Computed values

| Compound | Case | Method | Remark | Result |
|---|---|---|---|---|
| aminated m-HfO₂(001) with 3.8 bridging NH₂/nm² and 3.8 bridging OH/nm² | reaction N-H* + Hf(NMe2)4 → N-Hf(NMe2)3* + HNMe2 (Hf(NMe2)4 = tetrakis(dimethylamido)hafnium), surface cell area 1.06 nm², p = 10 Pa | transition-state theory on optB88-vdW//r2SCAN+rVV10 | r2SCAN+rVV10 missed its lab check on sticking probabilities; crowded by its periodic images; the slab has a lower form; with estimated vibrations | log k (base 10, k in s⁻¹) for the surface reaction from the adsorbed state at 250 °C 8.7 |
| clean Cu(111) surface | reaction [CH3S]* + Ru(tmm)(CO)3 → [CH3S]Ru(tmm)(CO)2* + CO (Ru(tmm)(CO)3 = tricarbonyl(trimethylenemethane)ruthenium) at a full inhibitor layer of methanethiol (bound by MeSH → CH3S* + ½ H2; 6.1 per nm²), less one molecule per cell,, surface cell area 1.48 nm², p = 10 Pa | transition-state theory on rev-vdW-DF2//r2SCAN+rVV10 | not checked against measurements; an unconfirmed saddle; with estimated vibrations | log k (base 10, k in s⁻¹) for the surface reaction from the adsorbed state at 250 °C -4.4; log10 of the reactive uptake coefficient at 250 °C -16.2 |
| clean W(110) surface | reaction [C8H20NSi]* + HfCl4 → Cl* + [C8H20NSi]HfCl3* at a full inhibitor layer of butyl(dimethylamino)dimethylsilane (bound by SiMe2(nBu)(NMe2) → SiC8H20N* + ½ H2; 2.0 per nm²), surface cell area 1.48 nm², p = 10 Pa | transition-state theory on optB88-vdW//r2SCAN+rVV10 | not checked against measurements; from a constrained structure, not a true saddle; with estimated vibrations | log k (base 10, k in s⁻¹) for the surface reaction from the adsorbed state at 250 °C -0.8 |